gaseous Nb(NtBu)H2 (name: (tert-butylimido)dihydridoniobium) was studied in ωB97M-V//ωB97X-D3(BJ), where its Nb 4d character of the orbital vacated on vertical ionization equals 79 %, its Nb 5s character of the orbital vacated on vertical ionization equals 16 %, its fraction of the orbital vacated by vertical ionization not spanned by the occupied free-atom shells equals 4 % and its rms radius of the hole orbital for vertical ionization equals 1.4 angstrom. gaseous Nb(NMe2)3 (name: tris(dimethylamido)niobium) was studied in ωB97M-V//ωB97X-D3(BJ), where its Nb 4d character of the orbital vacated on vertical ionization equals 83 %, its Nb 5s character of the orbital vacated on vertical ionization equals 6 % and its rms radius of the hole orbital for vertical ionization equals 1.5 angstrom.